First-principles data

According to DFT (r2SCAN), In2CuSb (space group Amm2) has a mean Fermi velocity ⟨v_F⟩ of 7.341 10⁵ m/s.
According to DFT-PBEsol, PtCu3 (space group Pm-3m) (biaxial ε_∥ = -2%, (110) plane) (remark: doubtful) has a mean Fermi velocity ⟨v_F⟩ of 5.232 10⁵ m/s.
At the DFT (r2SCAN) level, InBi (space group P4/nmm) (biaxial ε_∥ = +3%, (100) plane) (remark: doubtful) shows a mean Fermi velocity ⟨v_F⟩ of 5.488 10⁵ m/s and a strain energy E_s of 5.772 meV atom⁻¹.
At the DFT-PBEsol level, VPd3 (space group Pm-3m) (biaxial ε_∥ = +0.5%, (001) plane) (remark: doubtful) shows a mean Fermi velocity ⟨v_F⟩ of 2.106 10⁵ m/s.
According to DFT-PBEsol, HfV2In (space group P4/mmm) (on the lattice of HfZr2In) (remark: doubtful) has a mean Fermi velocity ⟨v_F⟩ of 1.768 10⁵ m/s.
According to DFT (LDA), 3R-NbS2 (under uniaxial strain of +3% in the [11-20] direction) has a mean Fermi velocity ⟨v_F⟩ of 2.527 10⁵ m/s, a strain energy E_s of 7.992 meV atom⁻¹ and a uniaxial stress (tension positive) of 4.556 GPa.
According to DFT (r2SCAN), AgPdNiGa (space group Pmmm) (remark: doubtful) has a mean Fermi velocity ⟨v_F⟩ of 3.939 10⁵ m/s.
At the SG4 level, alpha-Ti (space group P63/mmc) (+2.25% shear, axes [0001] and [11-20]) shows a mean Fermi velocity ⟨v_F⟩ of 2.588 10⁵ m/s, a strain energy E_s of 1.230 meV atom⁻¹ and a σ_shear of 0.998 GPa.